Computed values

| crystal | symmetry | system | method | result |
|---|---|---|---|---|
| As₃Sb₂TeY₆ | P1̄ | neutral Sb_As center (site 1 of 2), 36-atom supercell, referenced to the pure elements | r2SCAN meta-GGA | formation energy E_f 1.06 eV |
| MoPd₃ (112̄0) | R3̄m | 11.0 Å slab | DFT (PBEsol) | electron work function 4.64 eV |